Simulation summary

1. CaZn11 [I41/amd, no. 141], (210)-oriented surface: RPBE (remark: on (210), C next to Zn, O to Ca and Zn) RPBE energy barrier for CO2 dissociation from the molecularly adsorbed state 0.81 eV, DFT-RPBE CO2 dissociation barrier starting from the gas-phase molecule 0.654 eV, E_ads(dissociated CO2, adjacent fragments, RPBE) 0.22 eV, RPBE transition-state energy for CO2 dissociation 0.65 eV
2. GaGe26Te27 [Fm-3m, no. 225]: HSEsol mean atomic volume 25.8 A^3/atom
3. HgBeS2 [I-42d, no. 122], neutral missing sulfur atom: r2SCAN+rVV10 ΔM_tot per vacancy 0.00 Bohr magnetons
4. Ca2RuSi2 [Immm, no. 71]: DFT (r2SCAN) E_form -0.56 eV per atom
5. ScAlCO [P63mc, no. 186], (11-20)-oriented surface: r2SCAN+rVV10 E_vac − E_VBM (semilocal DFT) 4.30 eV, E_vac − E_CBM (semilocal DFT) 2.80 eV
6. antiperovskite Ca3SnO [Pm-3m]: DFT (r2SCAN) E_form -1.81 eV per atom
7. PdSi26C27 [F-43m, no. 216]: DFT (r2SCAN) (remark: the magnetic order is undecided) highest magnetic moment on any atom 0.19 Bohr magnetons, Js 0.00 T, unsigned degree of spin polarisation at EF 0.00 %, lowest energy among non-FM spin configurations, referenced to FM -4 meV per magnetic atom
8. Co6C13O12S2 [Cc, no. 9]: r2SCAN+rVV10 G-modulus 5 GPa, Young's modulus 13 GPa